DFT results

According to AM05, θ-Al$_{2}$O$_{3}$ [C2/m] (remark: doubtful: it includes the strain energy of another functional's geometry) has a ΔH$_{f}$ of -2.92 eV per atom. In experiments on Al2O3 (phase not stated), the formation enthalpy is -1669.8 kJ/mol (298 K).
According to LDA, SnGe2CSi8 [C2] has a ΔH$_{f}$ of 0.18 eV per atom.
According to PET-OMat-S (machine-learned potential), Si$_{3}$Ge$_{2}$Sn [Cm] has a ΔH$_{f}$ of 0.10 eV per atom.
At the PBE+D3(BJ) level, an isolated sheet of Bi$_{3}$SbSe$_{2}$Te$_{4}$ [Cm] (1L nanosheet) shows a ΔH$_{f}$ of -0.15 eV per atom.